Li2Zn2PN (P-4m2) by PBEsol (remark: doubtful: the cell and its end members may not have kept one structure) → energy of mixing from LiZnP and LiZnN in the F-43m structure 113.7 meV/atom